DFT results

When Amm2 BaTiO3(100) on P63/mmc MoSe2(0001) is calculated with r²SCAN+rVV10, the interfacial dipole is 0.34 eV.
When calcium yttrium titanium oxide (CaY$_3$Ti$_4$O$_{12}$) [P1] is calculated with r²SCAN+U, the m*$_h$,∥c is 3.5 mₑ, the hole mass along an axis tilted 7° from [1$\bar{1}$0] is 5.9 mₑ and the hole mass along an axis tilted 10° from [110] is 13 mₑ.
When lanthanum cobalt gallium boride (LaCo$_2$Ga$_2$B) [P4/mmm] is calculated with r²SCAN + SOC, the orbital moment per La atom (M ∥ c) is -0.004 Bohr magnetons, the orbital moment per B atom (M ∥ c) is -0.005 Bohr magnetons and the lanthanum orbital moment m$_{orb}$ for S ∥ a is 0.005 Bohr magnetons.
We ran r²SCAN with HSE06's shift on melt-quenched amorphous Ge-S-Te-Sb (28 at.% S, 22 at.% Te and 17 at.% Sb, balance Ge) (remark: a learned potential made the glass; this method failed a lab check: Tauc gap, between like materials) and found that its calculated band gap energy by the Tauc method is 0.653 eV.
When Br on a lattice site (Br$_{Ge}$) in diamond-cubic Ge [Fd$\bar{3}$m] is calculated with hybrid DFT (HSE06), the E(+/0) - E$_{VBM}$ is 0.49 eV and the donor ionization energy (+/0) is 0.28 eV.
We ran r²SCAN + SOC on CsCrSnCl6 [P312] and found that its orbital moment per Cr atom (M ∥ c) is -0.017 Bohr magnetons and its chromium orbital moment m$_{orb}$ for S ∥ a is -0.018 Bohr magnetons.
When holes in SbAsTe$_3$ [C2/m] is calculated with r²SCAN + SOC (remark: The undoped crystal's own electrons and holes change the coefficient by 10 μV/K or more up to 10¹⁸ per cm³ at 300 K, up to 10¹⁹ at 600 K and up to 10²⁰ at 900 K, and the second set's often at heavier doping and lower temperature too. Those values, of which some even have their sign reversed, hang on the gap, and on giving electrons and holes the same relaxation time. r2SCAN usually makes a gap too narrow. HSE06 gives these bands a gap of 0.35 eV), the peak τ-scaled power factor σS²/τ at 900 K is 63 ×10¹⁰ W/(m K² s).
When intermetallic Ti$_4$VZn$_5$ [Pmmm] is calculated with DFT (r2SCAN), the density of electronic states at ε$_F$ is 0.50 per eV per atom.
We ran r²SCAN + SOC on holes in strontium copper oxide (Sr$_4$Cu$_2$O$_7$) [P2$_1$/c] (remark: The undoped crystal's own electrons and holes change the coefficient by 10 μV/K or more up to 10¹⁹ per cm³ at 900 K, and the second set's often at heavier doping and lower temperature too. Those values hang on the gap, and on giving electrons and holes the same relaxation time. r2SCAN usually makes a gap too narrow) and found that its thermoelectric power at 900 K and a carrier density of 1e+18 cm⁻³ is 146 μV K⁻¹.
We ran DFT (r2SCAN) on amorphous Fe75P25 (remark: a learned potential made the glass) and found that its Young's modulus is 129.356 GPa.
When Mn$_3$GeC [Pm$\bar{3}$m] is calculated with DFT (r2SCAN), the hull distance is 53 meV per atom.
We ran r²SCAN + SOC on CrPd6Au [P4/mmm] and found that its orbital moment per Cr atom (M ∥ c) is 0.007 Bohr magnetons and its chromium orbital moment m$_{orb}$ for S ∥ a is 0.018 Bohr magnetons.